compound & system & theory & remark & Gibbs energy barrier at 25 °C (largest rise from the reactants or any minimum reached first) [kJ/mol] & log10 of the Eyring rate per bond in s⁻¹ (25 °C, 1 mol/L of etchant) \\
\hline
aqueous Si-Si cleavage reaction between HF and the SiH₂(SiH₃)-SiH₃ cluster model of silicon & adduct-free direct pathway, 1 M etchant, 3 added explicit waters & ωB97M-V/C-PCM//B3LYP-D4 & this method missed its lab check & 113.1 & -7.0 \\